First-principles data

Na2SnF6 in #162, O incorporated on the F sublattice, 1/36 substitution | PBEsol | computed highest occupied to lowest unoccupied eigenvalue gap: 0.812 eV
Sr2YAgSe4 in #10, neutral Y-site vacancy, 32-atom supercell | r²SCAN | avg. 1NN radial relaxation around the defect (+ outward, − inward): 0.161 angstrom | largest host-atom relaxation distance: 0.217 angstrom
SrPdNiSb2 in #129, (100) surface, film thickness 6.8 Å | SevenNet-l3i5 (machine-learned potential) | specific surface energy: 0.54 J/m2
Mg4RhAu2Ag in #166, neutral Rh antisite on the Mg site (next to 3 Ag, 4 Au, 6 Mg and 1 Rh), relative to the pure elements, supercell of 32 atoms | PBEsol (remark: doubtful) | formation energy: 1.34 eV
CsAgO in #139, neutral Cu at an interstitial site, relative to the pure elements, supercell of 36 atoms | HSE06 (remark: doubtful: it includes the strain energy of another functional's geometry) | formation energy: 1.05 eV
Ba2CdP2 in #72 | HSE06 | mean atomic volume: 30.6 A^3/atom
TiVSn2S8 in P2/m, sheet, 2 layers | PBEsol+DMFT | computed energy gap: 0.00 eV
Co5Ni2Ge4 in P3m1, Pt substituting for Co (next to 7 Co, 6 Ge and 1 Ni), 1 in 15 | r²SCAN | density of states within about 0.4 eV of the Fermi energy: 0.589 states/eV per atom | spin polarisation of the electronic states near the Fermi level: -26.26 % | maximum atom-resolved spin moment: 1.996 μB
BSi2P in #122, (110) surface, film thickness 12.3 Å | PBEsol | electron work function: 4.82 eV
YVGe in #129, (100) surface, film thickness 7.7 Å | r²SCAN (remark: doubtful) | mean nearest-neighbour distance: 2.657 angstrom | film thickness t from the outermost nuclear positions: 5.935 angstrom | smallest interatomic separation: 2.510 angstrom
YNi2Al3 in P6/mmm, Ga substituting for Al (site 1 of 2), 1 in 18 | MACE-MPA-0 (machine-learned potential) | energy of substitution: 0.16 eV
CsMgTlTe2 in #12, (010) surface, film thickness 9.4 Å | AM05 (remark: doubtful: it includes the strain energy of another functional's geometry) | specific surface energy: 0.24 J/m2
LaFe2PN in Cmcm, (100) surface, 7.5 Å film | r²SCAN | mean nearest-neighbour distance: 2.024 angstrom | film thickness t from the outermost nuclear positions: 5.720 angstrom | smallest interatomic separation: 1.708 angstrom
Sr2MgIr4Sb3 in #21, Pd incorporated on the Ir sublattice (site 1 of 3), 1/12 substitution | HSEsol | density of states within about 0.4 eV of the Fermi energy: 0.405 states/eV per atom
Ni3AuC in #221, neutral Ni antisite on the Au site, 35-atom supercell | PBEsol+DMFT | max. long-lived d moment (PM state): 0.613 μB | maximum short-time (τ = 0) d-shell moment: 1.061 μB
KCrSeTe in #160, neutral Te-site vacancy, 28-atom supercell | TM | total magnetic moment per cell: 23 μB | maximum atom-resolved spin moment: 3.486 μB
Fe2Ni5 in #12, (100) surface, film thickness 10.0 Å | r²SCAN | electron work function: 4.65 eV
Na2InBiI6 in #146, neutral In antisite on the Na site (site 1 of 2), 40-atom supercell | RS-DDH | computed widest band gap in the vicinity of the Fermi level: 2.512 eV | computed highest occupied to lowest unoccupied eigenvalue gap: 2.512 eV
ScAg2InO4 in #164, (10-10) surface, film thickness 11.2 Å | HSE06 | CBM depth below vacuum: 4.07 eV
TiNb2C2 in #15, (110) surface, film thickness 17.8 Å | HSE06 (remark: doubtful: it includes the strain energy of another functional's geometry) | specific surface energy: 3.33 J/m2
MgCuSnS4 in Imma, Bi substituting for Mg, 1 in 4 | r2SCAN+SOC | density of states within about 0.4 eV of the Fermi energy: 0.511 states/eV per atom
MgCuAgTiS4 in #82 | AM05 | formation energy: -0.80 eV/atom
La6AuIn2 in #189 | HSE06 | mean atomic volume: 32.7 A^3/atom
Sc5CCl8 in #12, I incorporated on the Cl sublattice (site 2 of 4), 1/16 substitution | mBEEF | density of states within about 0.4 eV of the Fermi energy: 0.338 states/eV per atom
Zr5NbC6 in #12, N incorporated on the C sublattice (site 2 of 2), 1/18 substitution | HSE06 | energy of substitution: -1.83 eV
corundum-type Ti2O3 in #167, F incorporated on the O sublattice, 4.17% F substitution | r²SCAN | density of states within about 0.4 eV of the Fermi energy: 0.562 states/eV per atom
In8Al4P6Sb3As3 in #8 | PBEsol | formation energy: -0.21 eV/atom
ScRhCuAl in #216, (110) surface, film thickness 8.7 Å | HSE06 | computed energy gap: 0.00 eV
La2ScPd4Si3 in #115 | PBEsol | density of states within about 0.4 eV of the Fermi energy: 0.648 states/eV per atom
Zr3NbPd2, (110) film, around 10 Å thick, {110} surface in the parent cubic setting | r²SCAN | density of states within about 0.2 eV of the Fermi energy: 1.171 states/eV per atom
Ti5Ru3, (110) film, ~9 Å thick, outermost Ru replaced by Mn | PBEsol | mean nearest-neighbour distance: 2.460 angstrom | thickness d from the bottommost to the topmost atom: 6.330 angstrom | distance from a substituted site to the nearest host atom in the film: 2.414 angstrom
ZnCN2 in #166 | PET-MAD-S 1.6+D3(BJ) (machine-learned potential) | second-order elastic constant C44: 16.49 GPa | Poisson's ratio (Hill): 0.364